First-principles data

Calculations on the gas-phase dissociation CF3COF⁻ → CF3CO + F⁻ (parent molecule: trifluoroacetyl fluoride) with ωB97M-V//ωB97X-D3(BJ) (remark: not checked against measurements) yield a dissociation energy D_0 of 2.28 eV.
With transition-state theory on r²SCAN+rVV10, we obtain for the reaction O-H* + SiH2Me2 → O-SiHMe2* + H2 (first ligand exchange) on amorphous SiO2 with 4.1 OH per nm² (1.45 nm² cell) (remark: this method missed its lab check on barriers; one patch of a glass that a learned potential made) a log10 of the reaction rate per free site (s⁻¹) from the gas phase at 1 Torr and 100 °C of -10.2, a log10 of the reaction rate per free site (s⁻¹) from the gas phase at 1 Torr and 200 °C of -7.8, a log10 of the reaction rate per free site (s⁻¹) from the gas phase at 1 Torr and 300 °C of -6.2, a log10 of the reaction rate per free site (s⁻¹) from the gas phase at 1 Torr and 400 °C of -5.0, a log10(k/s⁻¹) from the adsorbed state at 100 °C of -6.7 and a log10(k/s⁻¹) from the adsorbed state at 200 °C of -2.7.
Calculations on the θ-CuAl2 grain boundary (asymmetric, 31°, planes (-5 -3 4)/(-3 2 1)) with r2SCAN meta-GGA yield a distance from the center of the largest interstitial hole to the nearest nucleus of 2.13 Å.
With transition-state theory on HSE06-D3(BJ)//r²SCAN+rVV10, we obtain for the reaction Si-H* + Ru(tmm)(CO)3 → Si-Ru(CO)3(tmm·H)* (Ru(tmm)(CO)3 = tricarbonyl(trimethylenemethane)ruthenium) at a full inhibitor layer of butylphosphonic acid (bound by BuPO3H2 + H* → PC4H10O3* + H2; 5.1 per nm²), less one molecule per cell, on Si(100)-2×1:H, with a single H on every dimer atom (lateral cell area 1.18 nm², under 10 Pa of gas) (remark: not checked against measurements; a surface atom is drawn up, over an unknown barrier; from a constrained structure, not a true saddle; other bonds change too; with estimated vibrations) a log10 of the forward rate constant from the adsorbed state (s⁻¹) at 250 °C of -45.8.
With PBE0-D3(BJ)//ωB97X-D3(BJ), we obtain for gaseous W(OH)4 (name: tetrahydroxotungsten) (remark: not checked against measurements) a VIE of 7.16 eV, an adiabatic ionization energy of 6.46 eV, an EA_ad of 0.64 eV and an anion VDE of 1.45 eV.
Calculations on the reaction Hf(NMe2)4 → C8H23HfN4* + H* (by C-H scission; Hf(NMe2)4 = tetrakis(dimethylamido)hafnium) at a full inhibitor layer of thiophene (bound by thiophene → C4H4S*; 2.7 per nm²) on clean tungsten (110) surface (1.48 nm² of surface per supercell) with r²SCAN+rVV10 (remark: not checked against measurements) yield a transition-state energy relative to the separated reactants of 0.02 eV, an ETS − EIS, with the adsorbed state as initial state (IS) of 1.01 eV, a ΔETS, inhibited minus uninhibited surface, each at its best site of 3.64 eV and a reaction energy from the separated reactants to the adsorbed products of -0.34 eV.
With HSE06 on r²SCAN geometries, we obtain for B-substituted SiGe (F-43m, Ge-site dopant fraction 6.25%, dopant concentration 1.5×10²¹ cm⁻³) (atomically ordered alloy, neutral dopants on a regular lattice, r2SCAN cell of the dopant-free crystal, SOC off) (remark: this method missed its lab check) a calculated change in Eg with doping (host-like valence edge to host-like conduction edge) of -0.067 eV.
Calculations on Sb on Ga's site in wurtzite GaN (P63mc) (net spin 0 μB at charge +2 and 1 μB at charge +1) with HSE06 hybrid DFT yield a (2+/+) CTL above the VBM of 2.62 eV and a (2+/+) CTL below the CBM of 0.59 eV.
Calculations on gaseous YH2 (name: yttrium dihydride) with ωB97M-V without VV10//ωB97X-D3(BJ) (remark: not checked against measurements) yield a mean static electronic polarizability volume α′ of 15.6 Å^3.
With r2SCAN meta-GGA, we obtain for an In atom (neighbours O at 2.03, 2.14, 2.14 and 2.27 Å; H at 1.87 Å; nearest metal Zn at 3.19 Å; 1.87 Å from the defect) at an O vacancy holding one H (charge 0; as H on metal; the missing O was bonded to 2 In and 1 Zn; nearest metals Zn at 1.9 Å, In at 2.2 Å, In at 2.2 Å, In at 3.2 Å and Zn at 3.2 Å) in low-density non-crystalline InGaZnO4 (mass density 5.53 g/cm³) (remark: not checked against measurements; a learned potential made the glass; it may ionize in a larger cell; this method's Ga and In couplings were 30 to 70% too small in two measured radicals; the isotropic part lacks core polarization; this form is never the stable one in HSE06) an isotropic part of the ¹¹⁵In hyperfine tensor of 150 MHz, a ¹¹⁵In hyperfine interaction along the principal axis of weakest coupling of 140 MHz, an A_mid(¹¹⁵In) (hyperfine principal value of intermediate magnitude) of 140 MHz and a largest-magnitude principal value of the ¹¹⁵In hyperfine tensor of 171 MHz.
Calculations on an isolated pair of neutral Br and Pt atoms (lowest electronic state found, relative to the separate atoms) with scalar-relativistic CCSD(T) (remark: not checked against measurements; lacks spin-orbit coupling, which matters here) yield an interaction energy at a separation of 1.1 Å of 136.8 eV, an interaction energy at a separation of 1.2 Å of 84.72 eV, an interaction energy at a separation of 1.3 Å of 52.24 eV, an interaction energy at a separation of 1.4 Å of 31.66 eV, an interaction energy at a separation of 1.5 Å of 18.47 eV and an interaction energy at a separation of 1.6 Å of 10.00 eV.
With HISS, we obtain for the C_i defect in beta-silicon nitride (overall spin moment 1 μB when the defect charge is -1, 0 μB when it is -2, metastable arrangement when it is -2) (remark: this method missed its lab check) a (-/2-) CTL above the VBM of 4.35 eV and a (-/2-) CTL below the CBM of 2.28 eV.